We ran r2SCAN meta-GGA on a single germanium impurity atom in Ni7GeSi16 (Fm-3m, cubic) (remark: with the Ge on Si) and found that its solution energy E_sol of the solute is 0.44 eV, its dopant solution enthalpy ΔH_sol at the solid solubility limit is 0.44 eV, its solute misfit volume ΔV is 3.5 Å3 and its binding energy of the impurity-vacancy pair is 0.15 eV. When a single hafnium impurity atom in Sc7HfB16 (P6/mmm, hexagonal) is calculated with r2SCAN meta-GGA, the solution energy E_sol of the solute is -3.22 eV, the dopant solution enthalpy ΔH_sol at the solid solubility limit is 0.04 eV and the solute misfit volume ΔV is -0.6 Å3. We ran r2SCAN meta-GGA on a single arsenic impurity atom in Nb48Si15As (P1, triclinic) and found that its solution energy E_sol of the solute is -2.20 eV, its dopant solution enthalpy ΔH_sol at the solid solubility limit is -0.17 eV, its solute misfit volume ΔV is 1.4 Å3 and its binding energy of the impurity-vacancy pair is 0.04 eV. We ran r2SCAN meta-GGA on a dilute Au solute in La27Ir17Au (P1) and found that its solution energy E_sol of the solute is -1.34 eV, its dopant solution enthalpy ΔH_sol at the solid solubility limit is 0.17 eV and its solute misfit volume ΔV is 7.2 Å3. When a single molybdenum impurity atom in ordered W0.9375Mo0.0625B (C2, monoclinic) is calculated with r2SCAN meta-GGA, the solution energy E_sol of the solute is -0.71 eV, the dopant solution enthalpy ΔH_sol at the solid solubility limit is 0.09 eV, the solute misfit volume ΔV is -0.1 Å3 and the binding energy of the impurity-vacancy pair is -0.07 eV. When a single germanium impurity atom in Co15GeB16 (Cm, monoclinic) is calculated with r2SCAN meta-GGA (remark: with the Ge on B), the solution energy E_sol of the solute is 2.75 eV, the dopant solution enthalpy ΔH_sol at the solid solubility limit is 2.96 eV, the solute misfit volume ΔV is 10.2 Å3 and the binding energy of the impurity-vacancy pair is 1.28 eV. We ran r2SCAN meta-GGA on a single chromium impurity atom in CrCu47Sn16 (Cm, monoclinic) and found that its solution energy E_sol of the solute is 0.48 eV, its dopant solution enthalpy ΔH_sol at the solid solubility limit is 0.48 eV, its solute misfit volume ΔV is 4.3 Å3 and its binding energy of the impurity-vacancy pair is 0.00 eV. When a dilute Ga solute in Ag20Au15Ga (Pmm2) is calculated with r2SCAN meta-GGA (remark: with the Ga on Ag), the solution energy E_sol of the solute is -0.02 eV, the dopant solution enthalpy ΔH_sol at the solid solubility limit is 0.30 eV, the solute misfit volume ΔV is -1.4 Å3 and the binding energy of the impurity-vacancy pair is 0.17 eV.